First-principles data

r²SCAN gives YZn2Sn in P4/mmm a states at the Fermi level of 0.28 per eV per atom.
r²SCAN gives Au₄AgCu₃ in Pmma, #51 a states at the Fermi level of 0.26 per eV per atom.
r²SCAN predicts that Cu₉Mg₂Yb in P6₃/mmc, #194 has a states at the Fermi level of 0.42 per eV per atom.
r²SCAN+rVV10 predicts that BiCaBa in I4/mmm, #139 has a states at the Fermi level of 0.13 per eV per atom.